Calculated properties

GFN1-xTB (tight binding) predicts that InAl2GaAs2P2 (Pmm2) has a ΔH_mix relative to InGa₃As₂P₂ (Pmm2) and InAl₃As₂P₂ (Pmm2) of -31.42 meV/atom.